- surface reaction CH$_{3}$CO_ads → CH$_{3}$C_ads + O_ads on single-crystal Ru(10$\bar{1}$1): RPBE//rev-vdW-DF2 forward activation barrier from the adsorbed reactant 0.56 eV
- surface reaction SiHF_ads → SiF_ads + H_ads on single-crystal Rh(211): rev-vdW-DF2 (remark: this method missed its lab check) forward activation barrier from the adsorbed reactant 0.13 eV
- TiBr$_{3}$* dissociation into TiBr$_{2}$* and Br* on the Si-terminated C49-TiSi$_{2}$(021) surface (a < c < b): rev-vdW-DF2 (remark: this method missed its lab check; the surface itself rearranges) forward activation barrier from the adsorbed reactant 0.49 eV
- AlCl3I* → AlCl3* + I* step on the Al-terminated γ-TiAl(110) slab: RPBE//rev-vdW-DF2 forward activation barrier from the adsorbed reactant 0.82 eV
- CH$_{3}$CH(CH$_{2}$)CH$_{3}$* → CH$_{3}$CH(CH)CH$_{3}$* + H* on Al/Co-terminated CoAl(110): rev-vdW-DF2 (remark: this method missed its lab check) forward activation barrier from the adsorbed reactant 0.25 eV
- surface reaction Al(CH$_{3}$CH(CH$_{2}$)CH$_{3}$)2Cl(ads) → Al(CH$_{3}$CH(CH$_{2}$)CH$_{3}$)2(ads) + Cl(ads) on θ-CuAl$_{2}$(001) with Al termination: r2SCAN+rVV10//rev-vdW-DF2 (remark: the same calculation in rev-vdW-DF2 missed its lab check) forward activation barrier from the adsorbed reactant 0.47 eV, saddle-point energy with respect to the gaseous reactant -1.21 eV
- the reaction CCHCHC* → CCHCC* + H* on Co(0001): rev-vdW-DF2 (remark: this method missed its lab check) forward activation barrier from the adsorbed reactant 1.34 eV
- the reaction CH3CCHC(CH3)O* → CH3CCHC(CH2)O* + H* on Mo(110): r2SCAN+rVV10//rev-vdW-DF2 (remark: the same calculation in rev-vdW-DF2 missed its lab check) forward activation barrier from the adsorbed reactant 0.50 eV
- the reaction TaF3* → TaF2* + F* on Si-terminated TaSi2(10-12): optB88-vdW//rev-vdW-DF2 (remark: the same calculation in rev-vdW-DF2 missed its lab check) forward activation barrier from the adsorbed reactant 0.54 eV, saddle-point energy with respect to the gaseous reactant -2.49 eV
- reaction Ta(N(CH3)2)2* → Ta(N(CH3)2)* + N(CH3)2* on N-terminated ε-TaN(10-11): optB88-vdW//rev-vdW-DF2 (remark: the same calculation in rev-vdW-DF2 missed its lab check) forward activation barrier from the adsorbed reactant 0.70 eV
- the reaction CHOH* → HCO* + H* on Al-terminated RuAl(100): optB88-vdW//rev-vdW-DF2 (remark: the same calculation in rev-vdW-DF2 missed its lab check) forward activation barrier from the adsorbed reactant 0.65 eV
- reaction Ir(MeCp)(cod)* → Ir(cyclo[CCH2CH2CHCHCH2CH2CH])(MeCp)* + H* on Ir(111) precovered with 5.6 NH per nm², 1.61 nm² cell, cod: 1,5-cyclooctadiene: r2SCAN+rVV10//rev-vdW-DF2 (remark: the same calculation in rev-vdW-DF2 missed its lab check on clean surfaces' barriers; the layer has a lower arrangement that the search missed; the search may have missed a lower arrangement of the layer) forward activation barrier from the adsorbed reactant 0.99 eV